Crystal; Symmetry; Method; Enthalpy of formation [eV/atom]
Y2MnNiPb2; P-4m2, No. 115; PET-OMat-S (machine-learned potential); -0.29